Within r2SCAN meta-GGA, Zn substituting for Hg (site 2 of 2) in CdHg3Te4 (P-4m2) (1 in 12) is found to have a substitution energy of -0.65 eV.
A Mg atom occupying a Zn lattice site (9-fold site) in monoclinic Y3Zn4Al7 (C2/m, #12) (1 of 12 replaced) was studied in HSE06 hybrid DFT, where its substitution energy equals 0.70 eV.
Within DFT (PBEsol), a Si atom occupying a C lattice site in hexagonal TiCrC2 (P63/mmc, #194) (1 of 16 replaced) is found to have a substitution energy of 2.64 eV.
A N atom occupying an O lattice site (next to 1 Ga and 2 Ta) in orthorhombic GaTaO4 (Cmmm, #65) (1 of 16 replaced) was studied in DFT (PBEsol), where its substitution energy equals 4.83 eV.
Within DFT (PBEsol), an O atom occupying a S lattice site (site 2 of 2) in monoclinic Y4GaAsS2 (P2/m, #10) (1 of 8 replaced) is found to have a substitution energy of -0.42 eV.
Within PET-OMAD-S (machine-learned potential), a Li atom occupying a Mg lattice site (site 2 of 2) in rhombohedral Mg2ScWO6 (R3, #146) (1 of 8 replaced) is found to have a substitution energy of -0.18 eV.
A Ta atom occupying a Sc lattice site in cubic Sc2IrAl (Fm-3m, #225) (1 of 16 replaced) was studied in DFT (PBEsol), where its substitution energy equals 1.16 eV.
Within HSE06 hybrid DFT, a Se atom occupying a S lattice site in orthorhombic MgZn3STe3 (Amm2, #38) (1 of 4 replaced) (remark: doubtful: it includes the strain energy of another functional's geometry) is found to have a substitution energy of -0.15 eV.
A P atom occupying an As lattice site (6-fold site) in monoclinic BaAs2O6 (C2/c, #15) (1 of 8 replaced) was studied in vdW-DF-C09 (remark: doubtful: it includes the strain energy of another functional's geometry), where its substitution energy equals -2.86 eV.
Within r2SCAN meta-GGA, a Mn atom occupying a Ni lattice site (next to 2 In, 8 Ni and 2 Ta) in tetragonal TaNi6In (P4/mmm, #123) (1 of 24 replaced) is found to have a substitution energy of 0.64 eV.
Within rev-vdW-DF2, a N atom occupying an As lattice site (site 1 of 2) in monoclinic Al8P3As2Sb3 (Cm, #8) (1 of 4 replaced) (remark: doubtful: it includes the strain energy of another functional's geometry) is found to have a substitution energy of 0.21 eV.
Rh substituting for Ti in 1T-TiS2 (P-3m1) (1 in 9) was studied in r²SCAN+rVV10, where its substitution energy equals 3.52 eV.
Within vdW-DF, a Bi atom occupying a Li lattice site in rhombohedral LiLa2FeO6 (R-3, #148) (1 of 4 replaced) (remark: not the ground state; doubtful: it includes the strain energy of another functional's geometry) is found to have a substitution energy of 4.26 eV.
Within DFT (PBEsol), a Li atom occupying a Pd lattice site (site 4 of 4) in tetragonal Zr2Pd9Zn (P4/mmm, #123) (1 of 36 replaced) is found to have a substitution energy of 0.00 eV.
Within r²SCAN+rVV10, a Bi atom occupying a Sn lattice site in orthorhombic Sr2SnO4 (Cmce, #64) (1 of 4 replaced) is found to have a substitution energy of 3.57 eV.
A Mn atom occupying a Pb lattice site (3-fold site) in tetragonal Pb3O4 (1 of 12 replaced) was studied in r²SCAN+rVV10, where its substitution energy equals -0.43 eV.
A Sc atom occupying a W lattice site in epsilon-W2C (1 of 18 replaced) was studied in r2SCAN meta-GGA, where its substitution energy equals -1.76 eV.
Within MACE-MPA-0+D3(BJ) (machine-learned potential), a Si atom occupying a B lattice site (site 2 of 4) in orthorhombic B3P2As (Pmm2, #25) (1 of 12 replaced) is found to have a substitution energy of 1.23 eV.
An I atom occupying a Te lattice site in monoclinic Cd2Zn2Se3Te (C2, #5) (1 of 4 replaced) was studied in DFT-LDA (remark: doubtful: it includes the strain energy of another functional's geometry), where its substitution energy equals 0.51 eV.
Within optPBE-vdW, an In atom occupying a Ga lattice site (8-fold site) in monoclinic Y3Ir2Ga9 (C2/m, #12) (1 of 18 replaced) (remark: doubtful: it includes the strain energy of another functional's geometry) is found to have a substitution energy of 0.58 eV.
Nb substituting for Mo (15-fold site) in Mo3NiB3 (Cmcm) (1 in 18) was studied in r2SCAN meta-GGA, where its substitution energy equals -0.67 eV.
Within r²SCAN+rVV10+SOC, a Te atom occupying a Bi lattice site in tetragonal SrZnBiF (P4/nmm, #129) (1 of 8 replaced) (remark: doubtful) is found to have a substitution energy of -0.50 eV.
A Cu atom occupying a Fe lattice site in trigonal FeCo2 (P-3m1, #164) (1 of 12 replaced) was studied in HSE06 hybrid DFT (remark: doubtful: the run may have ended in a false, metastable or unconverged electronic or spin state), where its substitution energy equals 0.94 eV.
An Au atom occupying a Mg lattice site (site 5 of 5) in monoclinic Mg5In (C2, #5) (1 of 50 replaced) was studied in r2SCAN meta-GGA, where its substitution energy equals -1.03 eV.